Simulation summary

brownmillerite-type Sr2MnAlO5 by r2SCAN+U → Pugh's ductility index (B/G) 2.03, longitudinal sound velocity 6.73 km/s, speed of sound (transverse waves) 3.67 km/s, average speed of sound 4.09 km/s, Debye characteristic temperature 517 K, κL,min 1.4 W m-1 K-1
Nb6Ru5Cu (Immm) by DFT (r2SCAN) → Nb 4d partial density of states at the Fermi level per eV per Nb atom 1.01, Ru 4d partial density of states at the Fermi level per eV per Ru atom 0.72, Cu 3d partial density of states at the Fermi level per eV per Cu atom 0.16
tetragonal ordered Hg0.5Cd0.5S (P-4m2) by r2SCAN+rVV10 → Bader volume averaged over Hg sites 25.2 Å3, Bader volume averaged over Cd sites 20.5 Å3, Bader volume averaged over S sites 27.8 Å3
orthorhombic calcium palladium antimonide (CaPd5Sb3) (Cmcm), 121Sb Mössbauer spectrum by DFT (r2SCAN) → mean IS (vs. InSb) 1.26 mm/s
orthorhombic Sr-Zn-Bi compound Sr2ZnBi2 (Pbcm) by r2SCAN+rVV10 shifted to the HSE06 gap → refractive index na at 589 nm 4.88, nb(589 nm) 4.86, real part of the refractive index for E ∥ c at 589 nm 5.11
KRh2SbAs (I4mm) by DFT (r2SCAN) → principal component of the electric field gradient at the antimony site -11.9 ×10²¹ V/m², (Vxx − Vyy)/Vzz at the Sb site 0.00, Sb quadrupolar coupling constant CQ (absolute value) 156 MHz, frequency of the uppermost Sb NQR line 46.8 MHz, principal component of the electric field gradient at the arsenic site -4.18 ×10²¹ V/m², (Vxx − Vyy)/Vzz at the As site 0.00
Na3MnCr3S8 (R-3m) by DFT (r2SCAN) → effective mass of electrons 0.61 m_e
BaPtGe (Pnma) by DFT (r2SCAN) → mean atoms-in-molecules (AIM) charge on Ba 1.32 e, mean atoms-in-molecules (AIM) charge on Pt -1.09 e, mean atoms-in-molecules (AIM) charge on Ge -0.23 e
tetragonal yttrium iridium zinc germanide (Y2Ir4ZnGe3) (P-4m2) by DFT (r2SCAN) → Ge 4s PDOS per atom integrated over occupied states 1.4, mean energy of the filled germanium 4s states measured from the Fermi level -9.81 eV, Ge 4p PDOS per atom integrated over occupied states 2.9, mean energy of the filled germanium 4p states measured from the Fermi level -4.30 eV
orthorhombic gold selenide (AuSe3) (Pnma) by r2SCAN+rVV10 → DOS(EF) 0.43 per eV per atom
ScCoB2 (Pnma) by DFT (r2SCAN) → elastic stiffness C11 357 GPa, elastic stiffness C12 64.7 GPa, elastic stiffness C13 160 GPa, elastic stiffness C22 440 GPa, elastic stiffness C23 126 GPa, elastic stiffness C33 324 GPa
BaAgCu2Cl6 (P-1) by r2SCAN+rVV10 → volume 24.2 Å³ per atom
Cr3S4 (Fd-3m) by DFT (r2SCAN) → imaginary part of the interband dielectric function at 0.5 eV 11, imaginary part of the interband dielectric function at 0.75 eV 2.8, imaginary part of the interband dielectric function at 1 eV 1.4, imaginary part of the interband dielectric function at 1.25 eV 3.8, imaginary part of the interband dielectric function at 1.5 eV 9.4, imaginary part of the interband dielectric function at 2 eV 8.0
orthorhombic zirconium zinc sulfide (Zr3ZnS) (Cmcm) by DFT (r2SCAN) → imaginary part of the interband dielectric function at 0.5 eV 65, imaginary part of the interband dielectric function at 0.75 eV 31, imaginary part of the interband dielectric function at 1 eV 27, imaginary part of the interband dielectric function at 1.25 eV 25, imaginary part of the interband dielectric function at 1.5 eV 22, imaginary part of the interband dielectric function at 2 eV 18
C14H18N2S6 (P-1) by r2SCAN+rVV10 → formation energy -0.05 eV atom⁻¹
cubic La-Mg-Zn compound LaMg2Zn (F-43m) by DFT (r2SCAN) → modulus of rigidity (G) 28.9 GPa, E-modulus 71.7 GPa, ν 0.24, mass density 4.39 g/cm³, bulk modulus 46.1 GPa, elastic anisotropy (universal index) 0.22
orthorhombic Ca-Ir-Pt-Al compound Ca2IrPtAl4 (Amm2) by DFT (r2SCAN) → elastic stiffness C44 34.4 GPa, elastic stiffness C55 36.4 GPa, elastic stiffness C66 75.3 GPa
tetragonal La-Pd-Au-Ga compound La2PdAu3Ga4 (P-4m2) by DFT (r2SCAN) → density of states at the Fermi level with spin-orbit coupling 0.48 per eV per atom
tetragonal cobalt gallium tin telluride (CoGaSn2Te) (P4/mmm) by hybrid DFT (HSE06) → calculated electronic band gap 0.00 eV
C20H20Cl4CuN14 (P-1) by r2SCAN+rVV10 → μ_0M_s 0.018 T
γ-P3N5 (Imm2) by r2SCAN shifted to the HSE06 gap → refractive index na at 589 nm 2.26, nb(589 nm) 2.16, real part of the refractive index for E ∥ c at 589 nm 2.14
monoclinic CaLaBiFeO6 (Pc) by r2SCAN+U → ρλ along the worst axis 204 ×10⁻¹⁶ Ω m², current spin polarisation P -18 %
Zr2Zn3In3 (Pmmm) by DFT (r2SCAN) → modulus of rigidity (G) 63.4 GPa, E-modulus 157 GPa, ν 0.24, mass density 7.89 g/cm³, bulk modulus 98.6 GPa, elastic anisotropy (universal index) 0.02
tetragonal hafnium zirconium oxide (Hf2Zr2O) (P4/mmm) by DFT (r2SCAN) → calculated fundamental gap including spin–orbit effects 0.00 eV